* Ni7GeP2 (I4/mmm, No. 139): r²SCAN unscreened Drude plasma frequency ħω_p 4.21 eV, lowest bare plasma energy over all polarisations 3.00 eV, lowest plasmon energy 20.66 eV, plasmonic quality factor −ε1/ε2 at 633 nm 0.36, opaque-surface solar absorptance α_sol 39 %, light transmittance τv of a 10 nm layer 28 %
* In3Pd2Ba3 (Cmcm, No. 63): r²SCAN unscreened Drude plasma frequency ħω_p 2.77 eV, lowest bare plasma energy over all polarisations 1.78 eV, lowest plasmon energy 9.26 eV, plasmonic quality factor −ε1/ε2 at 633 nm 0.37, opaque-surface solar absorptance α_sol 43 %, light transmittance τv of a 10 nm layer 39 %
* Ca2SnS (R-3m): r2SCAN+rVV10 unscreened Drude plasma frequency ħω_p 4.26 eV, lowest bare plasma energy over all polarisations 0.30 eV, lowest plasmon energy 1.26 eV, interband transition threshold 1.18 eV, width of the transparency window above the plasmon 0.00 eV, plasmonic quality factor −ε1/ε2 at 633 nm 0.05
* La2Zn (C2/m): r²SCAN unscreened Drude plasma frequency ħω_p 2.94 eV, lowest bare plasma energy over all polarisations 2.89 eV, lowest plasmon energy 10.96 eV, plasmonic quality factor −ε1/ε2 at 633 nm 0.60, opaque-surface solar absorptance α_sol 29 %, light transmittance τv of a 10 nm layer 21 %